We ran ωB97X-D3(BJ) on the saddle point for the gas-phase PtF6 + HCl → PtClF5 + HF protonolysis reaction (triplet channel, reaction step 1 of 2) and found that its Pt–F distance (bond broken in the reaction) is 1.87 Å, its Pt-F Mayer bond order (bond broken by the reaction) is 0.80, its H–Cl distance (bond broken in the reaction) is 1.29 Å, its H-Cl Mayer bond order (bond broken by the reaction) is 0.95, its Pt–Cl distance (bond formed in the reaction) is 3.68 Å and its Pt-Cl Mayer bond order (bond formed by the reaction) is 0.16. When the gas-phase ligand exchange Pt(CH3)2F4 + Al(CH3)3 → Pt(CH3)3F3 + Al(CH3)2F is calculated with ωB97X-D3(BJ), the Pt–F interatomic distance for the bond that reacts in the first reactant is 1.96 Å, the MBO(Pt–F) for the reacting bond in the first reactant is 0.65, the Hirshfeld stockholder charge of the first reactant's platinum atom is 0.77 e, the length of the aluminum–carbon bond that reacts in the second reactant is 1.96 Å, the MBO of the reacting Al–C bond in reactant 2 is 1.05 and the Hirshfeld charge of the aluminum atom in the second reactant is 0.59 e.